First-principles data

## bare molybdenum(110), reaction C2H5S* → C2H4 + SH* at a full inhibitor layer of diethyl disulfide (bound by Et2S2 → 2 C2H5S*; 2.6 per nm²), 1.54 nm² periodic slab model
r2SCAN+rVV10 results
remark: this method missed its lab check on layers' densities and losses; from a constrained structure, not a true saddle; the saddle may be that of another motion
reaction barrier: 0.90 eV

## non-crystalline SiO2 with 4.1 surface OH groups per square nanometer, tris(cyclopentadienyl)lanthanum adsorbed on a full inhibitor layer of (dimethylamino)trimethylsilane (bound by SiMe3(NMe2) + H* → SiC3H9* + C2H7N; 2.8 per nm²), 1.45 nm² supercell, gas pressure 10 Pa
transition-state theory on r2SCAN+rVV10 results
remark: not checked against measurements; one patch of a glass that a learned potential made; the slab has a lower form; with estimated vibrations
log10(equilibrium coverage) of the molecularly adsorbed species at 250 °C, as a fraction of sites and with reactions neglected: -6.2

## amorphous HfO2 with 6.7 OH per nm², carrying the product of O-H* + WF6 → O-WF5* + HF, reaction WF5* + H2 → WHF4* + HF, 1.19 nm² cell, gas at 10 Pa
transition-state theory on r2SCAN+rVV10 results
remark: not checked against measurements; one patch of a glass that a learned potential made; the precursor's own reaction is doubtful
log10(k_des/s⁻¹) of the gaseous product at 250 °C: 11.6
log10 of the fraction of impinging molecules that react at 250 °C: -18.0

## bare copper(111), reaction C6H5S* + H2 → PhSH + H* at a full inhibitor layer of benzenethiol (bound by PhSH → C6H5S* + ½ H2; 5.4 per nm²), 1.48 nm² supercell, gas pressure 10 Pa
transition-state theory on rev-vdW-DF2//r2SCAN+rVV10 results
remark: r2SCAN+rVV10 missed its lab check on layers' densities and losses; a higher saddle may lie on the way; may be too slow, as its settled product isn't used
log10 of the reverse rate constant in s⁻¹ at 250 °C: 7.1
log10 of the fraction of impinging molecules that react at 250 °C: -11.1

## bare tungsten(110), pentakis(dimethylamido)tantalum adsorbed on a full inhibitor layer of aniline (bound by aniline → C6H6N* + ½ H2; 2.7 per nm²), less one molecule per cell,, 1.48 nm² periodic slab model
transition-state theory on r2SCAN+rVV10 results
remark: not checked against measurements; with estimated vibrations
Arrhenius activation energy for molecular desorption (250 °C): 1.02 eV
log10(ν_des / s⁻¹) for desorption of the intact molecule at 250 °C: 19.6
common logarithm of k_des in s⁻¹ for the molecularly adsorbed species leaving intact at 150 °C: 7.5
common logarithm of k_des in s⁻¹ for the molecularly adsorbed species leaving intact at 250 °C: 9.8
common logarithm of k_des in s⁻¹ for the molecularly adsorbed species leaving intact at 350 °C: 11.4

## amorphous MoO3 with 4.1 OH/nm² (model of the native oxide on Mo), reaction Ru(tmm)(CO)3 → Ru(tmm)(CO)2* + CO (Ru(tmm)(CO)3 = tricarbonyl(trimethylenemethane)ruthenium) at a full inhibitor layer of bis(dimethylamino)dimethylsilane (bound by SiMe2(NMe2)2 + H* → SiC4H12N* + C2H7N; 2.0 per nm²), 1.46 nm² periodic slab model
rev-vdW-DF2//r2SCAN+rVV10 results
remark: not checked against measurements; a structure isn't fully relaxed; from a constrained structure, not a true saddle; one patch of a glass that a learned potential made
transition-state level, with the zero of energy at the separated reactants: 1.57 eV
activation energy E_a referenced to the adsorbed state: 2.01 eV
inhibitor-induced shift in transition-state energy (inhibited minus uninhibited surface, each at its best site): 0.71 eV

## bare TiN(100) slab, reaction [C6H6N]* + GaCl3 → Cl* + [C6H6N]GaCl2 at a full inhibitor layer of aniline (bound by aniline → C6H6N* + ½ H2; 4.5 per nm²), 1.78 nm² periodic slab model
optB88-vdW//r2SCAN+rVV10 results
remark: not checked against measurements
reaction energy to the adsorbed products, relative to the separated reactants: 0.19 eV
reaction energy including product desorption, relative to the separated reactants: 0.74 eV

## bare Ru(0001), bis(diethylamino)silane adsorbed on a full inhibitor layer of butanethiol (bound by BuSH → C4H9S* + ½ H2; 5.7 per nm²), 1.57 nm² cell
optB88-vdW//r2SCAN+rVV10 results
remark: not checked against measurements
molecular E_ads, negative for exothermic adsorption: -0.81 eV

## hydroxyl-covered hexagonal La2O3(0001) (OH coverage 10.0 nm⁻²), reaction [C4H9S]* + HfCl4 → Cl* + [C4H9S]HfCl3 at a full inhibitor layer of butanethiol (bound by BuSH + OH* → C4H9S* + H2O; 5.8 per nm²), less one molecule per cell,, 1.20 nm² periodic slab model
optB88-vdW//r2SCAN+rVV10 results
remark: not checked against measurements; other bonds change too; the slab has a lower form; the surface has many forms, and lower ones may exist
reaction energy including product desorption, relative to the separated reactants: 0.36 eV

## Si0.5Ge0.5(100) with Si–Ge dimers each carrying OH on the Si and H on the Ge, the OH alternating sides along the row, reaction Ge-H* + MoO2Cl2 → Ge-(MoO2Cl2·H)*, 1.22 nm² periodic slab model
HSE06-D3(BJ)//r2SCAN+rVV10 results
remark: not checked against measurements; one random arrangement of the alloy
reaction energy to the adsorbed products, relative to the separated reactants: -0.86 eV

## non-crystalline Al2O3 with 7.2 surface OH groups per square nanometer, reaction O-H* + MoO2Cl2 → O-MoO2Cl* + HCl at a full inhibitor layer of butylsilane (bound by SiH3(nBu) + H* → SiC4H11* + H2; 2.7 per nm²), less one molecule per cell,, 1.11 nm² periodic slab model
ωB97M-V//r2SCAN+rVV10 results
remark: not checked against measurements; a higher saddle may lie on the way; an unconfirmed saddle; one patch of a glass that a learned potential made; the slab has a lower form
transition-state level, with the zero of energy at the separated reactants: -0.29 eV
activation energy E_a referenced to the adsorbed state: 0.44 eV

## Co native oxide surface model: wurtzite CoO(0001), 5.7 OH/nm², all bridging, reaction O-[C6H11]* + Ru(EtCp)2 → O-Ru(EtCp)* + [C6H11]EtCp (Ru(EtCp)2 = bis(ethylcyclopentadienyl)ruthenium) at a full inhibitor layer of 3-hexyne (bound by hexyne + H* → C6H11*; 2.8 per nm²), 1.40 nm² supercell, gas pressure 10 Pa
transition-state theory on r2SCAN+rVV10 results
remark: not checked against measurements; from a constrained structure, not a true saddle; the final products' energy is unknown; with estimated vibrations
log10 of the site-normalised net rate (s⁻¹) at 150 °C, parallel reactions not considered: -67.9
log10 of the site-normalised net rate (s⁻¹) at 250 °C, parallel reactions not considered: -55.1
log10 of the site-normalised net rate (s⁻¹) at 350 °C, parallel reactions not considered: -46.4